crystal, space group, method, strongest Raman line [cm-1], strongest Raman line percent of area, strongest Raman line efficiency [×10⁻⁹ per cm per sr], total Raman efficiency [×10⁻⁹ per cm per sr], mean electronic permittivity
Li2O2, P-62m, r²SCAN, 864, 66, 470, 720, 2.74
hexagonal KCd(CO₃)F, No. 188, r²SCAN, 267, 36, 58, 160, 2.52
dolomite-type MgSn(BO₃)₂, -, r²SCAN, 476, 75, 130, 170, 3.17
rhombohedral lead magnesium fluoride PbMgF₆, No. 148, r²SCAN, 565, 53, 160, 300, 2.30
ZnSiO3, Pbca, r²SCAN, 60, 18, 28, 160, 3.06
monoclinic SiTeS, No. 14, r²SCAN+rVV10 and r²SCAN, 101, 21, 1500, 7100, 5.71
orthorhombic PbO (lead(II) oxide), No. 31, r²SCAN+rVV10 and r²SCAN, 173, 57, 2600, 4700, 6.63
monoclinic ZnH₄C₄O₄ (zinc succinate), No. 5, r²SCAN, 3051, 26, 80, 310, 2.45
FeP4, C2221, r²SCAN, 288, 20, 3800, 19000, 17.25
hexagonal WSe₂ (tungsten diselenide), No. 187, r²SCAN+rVV10 and r²SCAN, 253, 63, 1200, 2000, 10.23
Zn2SiO5, Imm2, r²SCAN, 894, 35, 38, 110, 2.75
melilite-type Y₂Be₂GeO₇, -, r²SCAN, 855, 31, 53, 170, 3.53
ZnGa2Te3Se, P1, r²SCAN+rVV10 and r²SCAN, 118, 32, 5600, 17000, 8.59
orthorhombic ordered Mg₀.₇₅Hg₀.₂₅O, No. 65, r²SCAN, 579, 56, 480, 850, 4.16
orthorhombic Zn₄Si₂O₇(OH)₂·H₂O, No. 44, r²SCAN, 3643, 28, 37, 130, 2.67
monoclinic Sr₈PtSi₂O₁₄, No. 5, r²SCAN, 493, 17, 69, 400, 3.49
sillenite-type Bi₁₂TiO₂₀, -, r²SCAN, 324, 21, 760, 3600, 5.70
Ca2ZnAsP, Cmc21, r²SCAN, 120, 17, 420, 2500, 8.80
monoclinic magnesium zinc telluride Mg₂ZnTe₃, No. 9, r²SCAN+rVV10 and r²SCAN, 59, 17, 20, 120, 5.76
Ag2AuPS4, Fmm2, r²SCAN, 408, 27, 2900, 11000, 6.89
hexagonal In₂BP₃O₁₂, No. 176, r²SCAN, 329, 29, 54, 180, 2.72
RbLaSi(CN2)4, I-4, r²SCAN, 2192, 18, 160, 900, 3.07
trigonal BaGeTeO₆, No. 149, r²SCAN, 712, 81, 270, 330, 3.24
triclinic KZnB₃O₆, No. 2, r²SCAN, 767, 10, 5.7, 60, 2.47
hexagonal K₃Ta₃Si₂O₁₃, No. 189, r²SCAN, 962, 16, 44, 280, 3.74
Y2VO4(AsO4), I-4m2, r²SCAN, 912, 28, 200, 710, 3.65
orthorhombic AgAlS₂ (silver aluminum sulfide), No. 33, r²SCAN, 288, 52, 460, 890, 5.22
trigonal lanthanum magnesium copper phosphide LaMgCuP₂, No. 156, r²SCAN, 127, 37, 7500, 20000, 12.03
triclinic ZnS₂O₇ (zinc disulfate), No. 2, r²SCAN, 1133, 30, 84, 280, 2.47
orthorhombic strontium tin sulfide Sr₃SnS₄, No. 25, r²SCAN+rVV10 and r²SCAN, 89, 45, 19000, 42000, 6.67
tetragonal Sr₄GeSe₅, No. 79, r²SCAN+rVV10 and r²SCAN, 190, 54, 1100, 2100, 5.78
monoclinic strontium calcium oxide Sr₅CaO₆, No. 12, r²SCAN, 358, 23, 0.67, 2.9, 3.52